We ran optB88-vdW//rev-vdW-DF2 on CHCHN/Ni2Al3(10-11) (Al-terminated) (remark: the same calculation in rev-vdW-DF2 missed its lab check) and found that its formation energy w.r.t. CH4(g) + NH3(g) + H2(g) is 1.24 eV. When the band of the Si-O stretch of OH bonded to Si (mixed with the motion of the slab's own bonds; bend of OH bonded to Si; the higher in wavenumber of 2 such; 6 modes per cell) at the reacting site after the step Zr-O-H* + HfCl4 → Zr-O-HfCl3* + HCl (earlier: ZrCl4 binds at O-H and loses Cl as HCl, then H2O replaces the grafted group's Cl with OH, releasing HCl (three times)) on α-cristobalite SiO2(101) surface with 4.9 single silanol groups per nm² (A_cell = 1.6 nm²) is calculated with PBEsol (remark: the product may have lower forms), the mean length of the bonds involved in the stretch is 1.628 angstrom. We ran rev-vdW-DF2 with HSE06 band edges on a Zr dopant on a Cd site in cubic ordered Mg0.75Cd0.25Te [#215] (atomically ordered alloy, each species in equilibrium with its pure elemental phase) (remark: not checked against measurements) and found that its energy of defect formation with the Fermi level at the gap centre is 0.78 eV and its most stable charge state with the Fermi level at midgap is 1 e. When a Zn atom (bonded to 4 O; 2.95 Å from the defect) at interstitial H (charge -1; as H on metal; nearest metals Zn at 1.6 Å, Zn at 1.8 Å, Zn at 2.7 Å, Zn at 3.0 Å and Ga at 3.1 Å) in amorphous In-Ga-Zn oxide (In:Ga:Zn = 1:1:4) is calculated with HSE06 on r2SCAN geometries (remark: such values missed their lab check; a learned potential made the glass; usually not the lowest form at this charge), the ⁶⁷Zn NMR quadrupolar coupling parameter C_Q is -14.6 MHz. We ran harmonic transition-state theory on r2SCAN+rVV10//rev-vdW-DF2 on the reaction Ti(NH2)Cp2* → Ti(NH2)(Cp)* + (Cp)* on N/Ti-terminated TiN(100) (remark: the same calculation in rev-vdW-DF2 missed its lab check on barriers) and found that its log₁₀ of the forward rate constant kf (s⁻¹) at 200 °C is 11.7, its log₁₀ of the forward rate constant kf (s⁻¹) at 300 °C is 12.0, its log₁₀ of the forward rate constant kf (s⁻¹) at 400 °C is 12.2 and its log10(k_rev/s⁻¹) at 300 °C, per site at unit coverages is 10.6. We ran r2SCAN+rVV10 on wurtzite-structure ZnO with 2.08% cation-site occupancy by zirconium and 2.08% charge-compensating metal-site vacancies (unstressed, disorder represented by a single Zn46ZrO48 quasirandom cell) (remark: not checked against measurements) and found that its vL along c at constant D is 6.21 km s⁻¹. When a pair made of a Si dopant on an As site and a B monovacancy in cubic boron arsenide (lowest-energy structure taken separately for each charge) is calculated with DD-r2SCAN (remark: not checked against measurements), the relaxation volume in charge state 0 is -1.7 Å3, the strain derivative of the formation energy in charge state 0 under tensile biaxial strain in the (001) plane is 24 meV/%, the rate of change of the formation energy with uniaxial-stress tensile strain along [110], q = 0, lowest value over orientations is -6 meV/% and the strain sensitivity of the defect formation energy under [110] uniaxial tensile stress, signed maximum over orientations (q = 0) is 30 meV/%. When the reaction BCl* → B* + Cl* (decomposition of an adsorbed fragment; the group's Cl moves to a surface Ge atom that is bonded to its site) bridging neighbouring atoms of two dimers in one row (Ge and Ge) on otherwise bare Ge(001)-(2×1) (lateral cell area of 2.56 nm²) is calculated with r2SCAN+rVV10 (remark: the reference surface relaxed to a lower form; the surface rearranged as it relaxed), the R(Cl-Ge) in the transition-state geometry, new bond is 2.38 angstrom, the TS bond length of the B–Cl bond that is cleaved is 2.39 angstrom and the lower-bound estimate of the transition structure's imaginary frequency is 241 cm-1. When the aqueous cleavage of the Ga-Sb bond of GaCl2(H2O)-SbH2 (a cluster model of GaSb) by H3PO4 (3 further explicit waters, etchant at 1 mol/L, a path on which the metal first binds the new group) is calculated with LC-ωPBE-D3(BJ)/SMD//B3LYP-D4 (remark: this method missed its lab check; the change with temperature is unreliable; the metal has fewer neighbors than in many solids, so may react far more easily than its film; the metal may hold too few waters; ωB97M-V's barriers on metals are below measured ones), the log10 of the Eyring rate constant per bond (s⁻¹) at 80 °C and 1 M etchant is 2.2 and the log10 of the Eyring rate constant per bond (s⁻¹) at 160 °C and 1 M etchant is 3.2. We ran LAK with a full core hole on r2SCAN geometries on an O atom (neighbours Ga at 1.85 Å (which has 4 O), Ga at 2.01 Å (5 O), In at 2.04 Å (6 O)) in amorphous In-Ga-Zn oxide (In:Ga:Zn = 1:4:1) (defect-free, quenched sample 7, 1 eV broadening, energy scale calibrated to ZnO's measured peak) (remark: such values missed their lab check; a learned potential made the glass) and found that its E_onset (O K-edge, σ = 0.25 Mb) is 532.22 eV, its O K-edge XAS centroid (528–548 eV) is 538.71 eV, its oxygen K-edge absorption peak energy (1st of 2 peaks) is 533.9 eV and its position of the 2nd of 2 oxygen K-edge absorption peaks is 537.6 eV. We ran r2SCAN ΔSCF on an O atom (neighbours In at 2.07 Å (which has 4 O), In at 2.08 Å (5 O), In at 2.14 Å (6 O), In at 2.43 Å (6 O); 2.52 Å from the defect) at an O vacancy holding two H (charge 0; as two H on metals; the missing O was bonded to 2 In and 2 Zn; nearest metals Zn at 2.0 Å, In at 2.1 Å, Zn at 2.5 Å, In at 2.7 Å and In at 3.4 Å) in a-InZnO (In:Zn = 1:1) (remark: not checked against measurements; a learned potential made the glass; the structure isn't a minimum in HSE06) and found that its EB(O 1s) − ⟨EB(O 1s, defect-free film)⟩ is -0.19 eV. When the reaction CoCp(CO)2* → CoCp(CO)* + CO* on Si-terminated CoSi2(111) precovered with 6.1 Co per nm² (lateral cell area: 1.49 nm²) is calculated with RPBE//rev-vdW-DF2, the energy of the activated complex relative to the reactant in the gas phase is -1.25 eV and the change in transition-state energy from the clean surface, with both energies relative to the gas is -2.35 eV. We ran ωB97M-V//ωB97X-D3(BJ) on the reactant complex of the gas-phase abstraction W((CH3)3CN)2(N(CH3)2)2 + CH3 → W((CH3)3CN)2(CH3NCH2)(N(CH3)2) + CH4 (spin-1/2 state) (remark: not checked against measurements) and found that its ΔH_298 with respect to the isolated reactants is -9.7 kJ/mol. We ran ωB97M-V//ωB97X-D3(BJ) on the gas-phase ligand exchange MoOCl4 + GeH4 → MoH(O)Cl3 + GeH3Cl (remark: not checked against measurements) and found that its enthalpy change of the reaction at 298 K is -25.5 kJ/mol, its Gibbs free energy change for the reaction at 100 °C and 1 bar is -37.6 kJ/mol, its Gibbs free energy change for the reaction at 200 °C and 1 bar is -40.9 kJ/mol, its Gibbs free energy change for the reaction at 300 °C and 1 bar is -44.3 kJ/mol and its Gibbs free energy change for the reaction at 400 °C and 1 bar is -47.6 kJ/mol. When a pair made of an As dopant on a Si site and a Cl dopant on a C site in 4H-silicon carbide [#186] (4H polytype, charge +1, spin 1/2, on the hexagonal site of C and the hexagonal site of Si, about Cs symmetry, nucleus: Cl with 3 Si at 2.20 to 2.45 Å, part of the defect, 2.45 Å from the atom with the most spin) is calculated with HSE06 (remark: the isotropic part lacks core polarization; in a test radical the isotropic part was over 25% off the all-electron value), the ³⁵Cl A-tensor eigenvalue with the smallest absolute value is 69.3 MHz, the ³⁵Cl principal hyperfine coupling constant of intermediate magnitude is 69.9 MHz and the largest-magnitude principal value of the ³⁵Cl hyperfine tensor is 76.0 MHz. We ran LDA on an SnS-type monolayer of PbSnSSe (Sn and S above, Pb and Se below) (in a form with the polar displacement turned along the zigzag axis, on the polar form's lattice) (remark: not checked against measurements) and found that its total energy with respect to the polar structure is 15.54 meV per 4-atom cell. We ran LAK ΔSCF on r2SCAN geometries on the nearest metal to an H on metal at an O vacancy holding one H (charge +1) in amorphous In2O3 (remark: not checked against measurements; a learned potential made the glass; some sites include a lasting rearrangement of the glass) and found that its intersite spread in the chemical shift of the In 3d photoelectron binding energy (1σ, restricted to the 21 sites where that atom is In) is 0.22 eV. We ran HISS on a pair made of a Ge monovacancy and the O interstitial in zincblende Si0.5Ge0.5 (alloy with ordered site occupancy, spin-only moment 1 μ_B at charge state -1, 0 μ_B at charge state -2) (remark: the same atoms are lower as another defect; this method missed its lab check) and found that its ε(2-/-) − Ev is 1.06 eV and its Ec − ε(2-/-) is 0.29 eV. We ran optB88-vdW//rev-vdW-DF2 on the reaction HfCp2N* + H* → HfCpN* + CpH* on Hf/N-terminated HfN(100) (remark: the same calculation in rev-vdW-DF2 missed its lab check; an adsorbate's ring lies on the surface, and has nearly left its metal; the saddle is only one stage's, and another may be higher; the barrier may be far too high, as the path may not begin at the reactant's lowest pose; DFT didn't follow the whole path) and found that its ETS − EIS, with the reactants adsorbed separately as the initial state is 2.17 eV. When the aqueous conversion of [Ce(C2H6O2)(H2O)6]³⁺ (distorted square antiprismatic, doublet, ligand bound by 2 alcohol OH, protonated at coordinated alcohol O ×2) to [Ce(C2H6O2)(H2O)7]³⁺ (square antiprismatic, doublet, ligand bound by 1 alcohol OH, protonated at alcohol O and coordinated alcohol O) (balanced by liquid water; ligand, in any protonation state: ethylene glycol) is calculated with ωB97M-V/SMD//B3LYP-D4 with no outer waters (remark: not checked against measurements), the ΔG⦵ at 25 °C is 11.3 kJ/mol. We ran HISS on a near-interface hydrogen interstitial in a-Al2O3/bixbyite-In2O3(001) (interface 2, 1.3 Å deep in bixbyite In2O3, binds 1 O when in charge state +1 and 1 In when in charge state -1) (remark: one site in one model; one charge is only metastable; its depth differs with its charge; the same calculation in HSE06 missed its lab check) and found that its ε(+1/-1) − E_VBM of bixbyite In2O3 is 4.52 eV. We ran binary-encounter-Bethe (BEB) theory on Hartree-Fock orbitals with an ωB97M-V threshold on gaseous YPhCl2 (name: dichloro(phenyl)yttrium) (remark: not checked against measurements) and found that its total electron ionization (EI) cross-section maximum is 22.6 Å² and its electron kinetic energy at the ionisation cross-section peak (E_peak) is 72 eV. We ran PBEsol on one adsorbed Ag atom on an Cu(110) substrate (remark: the same calculation in r2SCAN+rVV10 missed its lab check on barriers) and found that its hopping barrier along the easiest diffusion direction is 0.297 eV, its adatom migration barrier for hopping in the second most favorable direction is 1.075 eV and its surface exchange barrier is 0.446 eV. When the V_Ta–F complex in tetragonal TiTaN2 [#141] (F coordinated by 6 N + 2 Ta + 1 Ti, one Ti relocated to an Ta site) is calculated with r²SCAN (remark: not checked against measurements; the real crystal is probably full of vacancies, unlike this ideal one; the lone vacancy reconstructs, with one Ti atom moved from its own site to a site of Ta), the ZPE-uncorrected E_bind(F_i–vacancy) with attraction taken as positive is 1.50 eV and the E_bind(F_i–vacancy) incl. ZPE (attraction positive) is 1.50 eV. When a Zn atom (bonded to 4 O; 2.84 Å from the defect) at an O vacancy holding two H (charge +2; as one H on metal and a hydroxyl; the missing O was bonded to 2 In and 1 Ga; nearest metals In at 2.0 Å, In at 2.1 Å, Ga at 2.8 Å, Ga at 3.0 Å and Ga at 3.4 Å) in amorphous oxide with a metal composition of In:Ga:Zn = 3:2:1 is calculated with HSE06 on r2SCAN geometries (remark: such values missed their lab check; a learned potential made the glass; the sign means little, as η is near 1), the ⁶⁷Zn NMR quadrupolar coupling parameter C_Q is 22.7 MHz. When monoclinic Hf0.5Zr0.5O2, space group P21/c, doped with beryllium (3.12% of cation sites) and containing 1.56% compensating oxygen vacancies (lattice-matched to the polar phase's (111) plane under 0% biaxial strain, own minimum-energy orientation, cation disorder from a single Zr16Hf15BeO63 SQS) is calculated with r²SCAN (remark: not checked against measurements; the monoclinic phase is strongly distorted), the ΔE vs. polar Pca21 film is 20.8 meV per formula unit. We ran ωB97M-V/SMD//B3LYP-D4 on the aqueous cleavage of the Si-O bond of Si(OH)3-OH by water (helped by F⁻) (3 further explicit waters, etchant at 1 mol/L, associative path) (remark: this method missed its lab check) and found that its Gibbs energy ΔG of the post-reactive complex relative to the reactants at infinite separation (25 °C) is 7.4 kJ/mol. We ran RPBE//rev-vdW-DF2 on the reaction Ni(EtCp)2(g) + 5/3 (CH3)2NNH2(g) → Ni(s) + 7 C2H4(g) + 10/3 HCN(g) (remark: this method missed its lab check, putting depositions too far uphill) and found that its reaction energy from total electronic energies is 4.12 eV, its Gibbs reaction energy at 200 °C, all gases at 1 bar each is -2.61 eV, its Gibbs reaction energy at 300 °C, all gases at 1 bar each is -3.85 eV and its Gibbs reaction energy at 400 °C, all gases at 1 bar each is -5.08 eV. We ran rev-vdW-DF2 on an ordered monolayer of the carboxylic acid C12H25NO2 (R-COOH → RCOO* + ½ H2, R = 11-aminoundecyl) on clean Ir(111) single-crystal surface (molecular coverage 5.24 nm⁻², 1 per periodic cell) (remark: not checked against measurements; a thicker slab probably binds a little more strongly) and found that its SAM formation energy per molecule vs the unfunctionalized surface and gas-phase precursor (negative if exothermic) is -1.62 eV and its area-normalized reaction energy with respect to the uncoated substrate and the vapor (negative values favorable) is -8.5 eV/nm². We ran LAK on r2SCAN geometries on a Zn atom (bonded to 4 O; 3.75 Å from the defect) at interstitial H (charge -1; as H on metal; nearest metals In at 1.8 Å, In at 2.0 Å, Ga at 3.2 Å, Zn at 3.3 Å and Ga at 3.5 Å) in amorphous In-Ga-Zn oxide (In:Ga:Zn = 3:1:1) (remark: such values missed their lab check; a learned potential made the glass; usually not the lowest form at this charge) and found that its ⁶⁷Zn NMR quadrupolar coupling parameter C_Q is 29.9 MHz. We ran HSE06//r2SCAN+rVV10 on initially clean GaAs(110) after adsorption of 13.3 O atoms per nm² (A = 1.35 nm² per surface cell) (remark: a rebuilt layer, which a real surface needn't reach; r2SCAN+rVV10 missed its lab check on level shifts) and found that its change in vacuum level on surface modification, aligned to the potential in the slab interior is 0.43 eV. We ran r2SCAN molecular dynamics on one impact of a neutral 15 eV Ar atom on Ru(0001) without adsorbates (incidence ⊥ surface, top-layer Ru 0.77 Å off the incident axis, another Ru 1.30 Å off it at depth 2.0 Å, slab T = 0 K, depth from the top host atom (+ below, − above)) (remark: one trajectory, not a mean) and found that its projectile depth at 1.3 fs is -4.04 angstrom, its projectile depth at 8.9 fs is -3.39 angstrom, its projectile depth at 16.6 fs is -2.74 angstrom, its projectile depth at 24.3 fs is -2.09 angstrom, its projectile depth at 35.2 fs is -1.37 angstrom and its projectile depth at 52.2 fs is -1.46 angstrom.